[r2SCAN] Rb2LaBiTe2S2 in P2/m: density = 4.877 g/cm³, mean distance to the nearest neighbour = 3.118 Å, lattice constant a = 7.751 Å, lattice constant b = 4.449 Å, lattice constant c = 8.720 Å, β of the conventional cell = 108.4 °
[rev-vdW-DF2] TiGa in P4/mmm, in the TiAl lattice (remark: doubtful): density of states within about 0.2 eV of the Fermi level = 0.874 states/eV per atom